| Compound | Space group | Case | Method | Remark | Result |
|---|---|---|---|---|---|
| Bi4SSe5 | Pm, #6 | free-standing 2D crystal, 1 ML | HSE06@PBE | doubtful | EA 4.78 eV |
| Ga3AlAs3Sb | Cm | - | GFN1-xTB (tight binding) | - | V/N 24.6 Å3/atom |
| MoW2O9 | P-3m1, #164 | - | RPBE | - | V/N 14.2 Å3/atom |
| InGaO3 | - | (100) surface slab, slab thickness of about 13 Å, indexed in the ordered cell, In atoms nearest the surface replaced with Al | r²SCAN | - | calculated band gap 2.65 eV |
| Na3PN2O6 | Imm2 | - | SevenNet-0 (machine-learned potential) | - | ΘD (elastic) 246.7 K |
| Al4AsP3 | Pm, #6 | - | GGA-PBE | - | calculated band gap 0.48 eV |
| Li2Fe2PAs | P4mm, #99 | phosphorus-site oxygen, 1 of 4 replaced | GGA-PBE | - | energy of substitution 0.06 eV |
| Al2PAs (11-20) | R-3m, #166 | t_film = 9.1 Å | r²SCAN | - | calculated band gap 0.00 eV |